Calculated properties

Ga₃AlIr₄Ba₈ (space group No. 160); PET-OMAD-S (machine-learned potential); mean atomic volume: 36.9 Å3/atom
In₃Pd₂Ca₃Ge (space group No. 157); DFT-PBEsol; density of electronic states g(E) within roughly 0.4 eV on either side of the Fermi level: 0.414 states/eV per atom
H4Pb2CuO4Cl2 (space group P4mm); DFT-HSE06; a-axis length: 5.897 angstrom; lattice parameter c: 5.590 angstrom; vs expt.: a = 5.84, c = 5.47 Å (diaboleite, single crystal, Weissenberg and Laue X-ray)
Pd4Ni, (001) film, about 9 Å thick ({100} on the underlying cubic axes), with Au for the outermost Pd; SCAN+rVV10; magnetization M: 0.31 μB per atom
zircon (ZrSiO₄), Ag_Si, substitution level 1/6; B3PW91; computed widest gap in the density of states around E_F: 3.132 eV; computed energy of the lowest unoccupied state relative to the highest occupied state: 2.155 eV; M_tot per cell: 1 μB; highest spin moment of any atom: 0.349 μB; vs expt.: undoped ZrSiO4 (body-centred tetragonal, I41/amd): band gap 6.5 eV (approximate)
B5SbAs4 (space group R3m), neutral As vacancy (site 2 of 4), 30-atom cell, from the pure elements; SevenNet-l3i5+D3(BJ) (machine-learned potential); E_form: 3.85 eV
LuRbO₂ (space group No. 194), (112̄0) surface, slab thickness = 8.5 Å; vdW-DF-C09; E_vac − E_CBM: 0.60 eV
NiPd₃ (space group No. 123), neutral Ni_Pd (next to 4 Ni and 8 Pd), 32-atom simulation cell, Pd-rich chemical potentials; DFT-r2SCAN; E_form: 0.27 eV